First-principles data

r²SCAN+rVV10 run on WMo2O7 (P2_1/c, No. 14) finished: theoretical density = 7.17 g/cm3, E_hull (compound itself excluded from the hull) = 47 meV/atom, cohesive energy E_c = 6.21 eV/atom, total density of states (TDOS) at E_F = 0.16 per eV per atom
r²SCAN+rVV10 run on NiAs2S4 (P21/m) finished: theoretical density = 3.73 g/cm3, E_hull (compound itself excluded from the hull) = 38 meV/atom, cohesive energy E_c = 3.59 eV/atom
r²SCAN+rVV10 run on La4Sb3 (I-43d) finished: theoretical density = 6.75 g/cm3, E_hull (compound itself excluded from the hull) = -1 meV/atom, cohesive energy E_c = 4.93 eV/atom, total density of states (TDOS) at E_F = 1.14 per eV per atom
r²SCAN+rVV10 run on NbWS5 (Pm, No. 6) finished: theoretical density = 5.15 g/cm3, E_hull (compound itself excluded from the hull) = 56 meV/atom, cohesive energy E_c = 5.26 eV/atom, total density of states (TDOS) at E_F = 0.15 per eV per atom
r²SCAN run on TiCu3Au2 (P-62m, No. 189) finished: theoretical density = 12.14 g/cm3, E_hull (compound itself excluded from the hull) = 109 meV/atom, cohesive energy E_c = 4.00 eV/atom, total density of states (TDOS) at E_F = 0.79 per eV per atom
r²SCAN run on In2Ge (P2_1/m, No. 11) finished: theoretical density = 6.06 g/cm3, cohesive energy E_c = 2.81 eV/atom, total density of states (TDOS) at E_F = 0.32 per eV per atom
r²SCAN+rVV10 run on YAu3P2 (P2_1/m, No. 11) finished: theoretical density = 11.22 g/cm3, E_hull (compound itself excluded from the hull) = 129 meV/atom, cohesive energy E_c = 4.35 eV/atom, total density of states (TDOS) at E_F = 0.15 per eV per atom
r²SCAN run on Mn2Ni3Ga (C2/m, No. 12) finished: theoretical density = 8.11 g/cm3, E_hull (compound itself excluded from the hull) = 9 meV/atom, cohesive energy E_c = 4.22 eV/atom, total density of states (TDOS) at E_F = 0.36 per eV per atom
r²SCAN run on fluorite CdF2 (Fm-3m) finished: theoretical density = 6.39 g/cm3, E_hull (compound itself excluded from the hull) = -860 meV/atom, cohesive energy E_c = 3.44 eV/atom [observed: density = 6.382 g/cm³ (293 K, given as specific gravity), cohesive energy = 3.32 eV per atom (heats of formation)]
r²SCAN+rVV10 run on AsTeO4Br (P2_1/m, No. 11) finished: theoretical density = 4.69 g/cm3, E_hull (compound itself excluded from the hull) = 36 meV/atom, cohesive energy E_c = 3.67 eV/atom
r²SCAN+rVV10 run on NiCu2GeP4 (I4/mmm, No. 139) finished: theoretical density = 5.62 g/cm3, E_hull (compound itself excluded from the hull) = 358 meV/atom, cohesive energy E_c = 3.82 eV/atom, total density of states (TDOS) at E_F = 0.34 per eV per atom
r²SCAN run on Ca2SiO4 (P-42m) finished: theoretical density = 2.57 g/cm3, E_hull (compound itself excluded from the hull) = 219 meV/atom, cohesive energy E_c = 5.99 eV/atom [observed: Ca2SiO4 (β, P21/c): density = 3.27 g/cm³ (298 K)]